Simulation summary

When Pd_Cu in L12-ordered CuAu₃ (1 in every 8 substituted) is calculated with PBEsol, the DOS within ~0.4 eV of EF is 0.303 states/eV per atom.

When As_Sb in enargite-type Cu₃SbS₄ (1 in every 4 substituted) is calculated with OFR2 (remark: doubtful: it includes the strain energy of another functional's geometry), the substitutional energy is 0.21 eV.

When GaInZnMg₆ [P6̄2c, hexagonal] is calculated with r2SCAN, the ρ_calc is 3.573 g cm⁻³, the mean nearest-neighbour distance is 2.865 Å, the lattice constant a is 7.976 Å, the c lattice constant is 6.675 Å, the mean separation ⟨d⟩ between gallium and its 11 closest neighbors is 3.038 Å and the mean separation ⟨d⟩ between indium and its 11 closest neighbors is 3.062 Å.

When Co substituting for Li in LiCaGaN2 [P21/c] (25% Co) is calculated with MGGAC, the net magnetic moment of the simulation cell (spin only) is 2 μ_B and the maximum local spin moment is 1.875 μ_B.

We ran rev-vdW-DF2 on the (100) surface of Pd5In2Ge [Pbam] (8.4 Å film) (remark: doubtful: it includes the strain energy of another functional's geometry) and found that its specific surface energy is 1.15 J/m².

When bulk UPt (phase not stated) is measured, the band gap is 0 eV (a metal, no gap). We ran HSE06 on the (11-20) surface of UPt [R-3m] (7.1 Å film) and found that its calculated energy band gap is 0.00 eV.

Experiment gives HfS3 (P21/m) an optical gap of 2.8 eV (ZrSe3 type, optical absorption). We ran HSE06+D3(BJ) on HfS₃ [P2₁/m, monoclinic] and found that its calculated widest gap in the density of states around EF is 1.973 eV and its calculated energy of the lowest unoccupied state relative to the highest occupied state is 1.973 eV.

When neutral La_Ca in La₃CaTe₄ [P6₃/mmc, hexagonal] (supercell of 64 atoms) is calculated with PBEsol, the DOS within ~0.4 eV of EF is 0.620 states/eV per atom.

When neutral V_I (next to 4 Na and 2 Rb) in ordered Rb₀.₂Na₀.₈I [C2/m, monoclinic] (supercell of 30 atoms) is calculated with r²SCAN+rVV10, the calculated widest gap in the density of states around EF is 3.150 eV and the calculated energy of the lowest unoccupied state relative to the highest occupied state is 0.349 eV.

When neutral V_F (4-fold site) in CaF₂ [P6̄2m, hexagonal] (54-atom simulation cell, Ca-rich chemical potentials) is calculated with r2SCAN, the E_f is 0.79 eV.

When Co₃Si(010) surface [Cmcm, orthorhombic] (7.3-Å-thick slab) is calculated with LDA, the DOS within ~0.2 eV of EF is 1.391 states/eV per atom, the degree of spin polarisation around EF is -48.31 % and the maximum local spin moment is 1.629 μ_B.

When Nb_Si in zinc-blende Si₀.₅Ge₀.₅ (1 in every 27 substituted) is calculated with vdW-DF-cx, the net magnetic moment of the simulation cell (spin only) is 1 μ_B and the maximum local spin moment is 0.817 μ_B.

When Ru substituting for In in chalcopyrite CuInS2 [I-42d] (1 in 8) is calculated with r2SCAN, the lattice constant a is 5.504 Å, the c lattice constant is 10.96 Å, the mean dopant-site bond length (CN = 4) is 2.302 Å and the atomic volume change ΔΩ/Ω0 is -2.134 %.

We ran LDA on Ga₂InAu₄(101̄1) surface [R3̄m, rhombohedral] (3.6-Å-thick slab) and found that its work function is 4.57 eV.

We ran SevenNet-l3i5+D3(BJ) (machine-learned potential) on neutral V_N (site 2 of 8) in Al₆GaScN₈ [Pm, monoclinic] (supercell size: 32 atoms, reference: pure elements) and found that its E_f is 4.26 eV.

We ran optB88-vdW on a 2D sheet of SnTiSSe₃ [Cm, monoclinic] (1-layer slab) and found that its work function is 5.98 eV.

When TaScCaBaO₆ [F4̄3m, cubic] is calculated with r2SCAN, the heat of formation is -3.45 eV per atom.

When a neutral P-on-Ga antisite (site 5 of 8) in Ga8P3As5 [R3m] (48-atom cell, from the pure elements) is calculated with LDA (remark: doubtful: it includes the strain energy of another functional's geometry), the E_f is 2.53 eV.

When H₂V₂O₅ [C2/m, monoclinic] is calculated with r²SCAN+D3(BJ), the heat of formation is -2.06 eV per atom.

Measurements on LuFeO3 (Pnma) find a saturation moment per atom of 0.0108 μB (orthoferrite, in a saturating field, weak ferromagnetic moment of canted antiferromagnet). When orthorhombic LuFeO3 [Pnma] is calculated with HSE12s, the net magnetization is 1.00 Bohr magnetons per atom.

When neutral V_Ga (next to 2 As and 2 Sb) in Ga₄PAs₂Sb [P4̄m2, tetragonal] (supercell of 32 atoms) is calculated with r2SCAN, the calculated energy of the lowest unoccupied state relative to the highest occupied state is 0.000 eV and the calculated widest gap in the density of states around EF is 0.207 eV.

When AlAuTi(100) surface [I4mm, tetragonal] (8.8-Å-thick slab) is calculated with PBEsol, the DOS within ~0.2 eV of EF is 0.838 states/eV per atom.

When AlGaNAs [P222₁, orthorhombic] is calculated with PET-OMAD-S (machine-learned potential), the atomic volume is 16.1 Å3/atom.

We ran PBEsol+SOC on NaCl-type PuTe(110) surface (6.5-Å-thick slab) and found that its net magnetization is 2.79 Bohr magnetons per atom.

When Zn₃Sr₄SF₁₃ [P6̄2m, hexagonal] (mid pair) is calculated with PBEsol, the net magnetic moment of the simulation cell (spin only) is 2 μ_B and the maximum local spin moment is 0.534 μ_B.

We ran PBEsol on PtSrO₃(112̄0) surface [R3̄, rhombohedral] (8.3-Å-thick slab) and found that its specific surface energy is 0.99 J/m².

We ran r2SCAN on Ru₃VGe₂(101) surface [P4/mmm, tetragonal] (5.7-Å-thick slab) and found that its mean nearest-neighbour distance is 2.486 Å, its slab thickness between the outermost nuclei is 4.649 Å and its separation of the closest pair of atoms is 2.389 Å.

We ran BEEF-vdW on AgCuAsO4 [I-4] (remark: doubtful) and found that its calculated widest gap in the density of states around EF is 0.298 eV.

We ran r²SCAN+D3(BJ)-ATM on YPdGe2 [P21/m] and found that its calculated energy band gap is 0.00 eV.

When MnGe4Se5 [I4] is calculated with PBEsol (remark: doubtful: the gap is so narrow that the bands may be inverted), the hole effective mass (harmonic mean over directions) is 0.114 mₑ.

We ran r2SCAN on Fe₈Si [I4/mmm, tetragonal] (remark: doubtful: it includes the strain energy of another functional's geometry) and found that its heat of formation is 0.25 eV per atom.

We ran BEEF-vdW on Zn substituting for Pt (site 2 of 3) in Pt5Al [C2/m] (1 in 30) (remark: doubtful: it includes the strain energy of another functional's geometry) and found that its substitutional energy is -0.79 eV.